DFT results

As adatom on bare InAs(110) | r2SCAN+rVV10 (remark: this method missed its lab check on barriers; a lower route may have been missed; probably depends on the cell's size) | hopping barrier along the easiest diffusion direction: 0.916 eV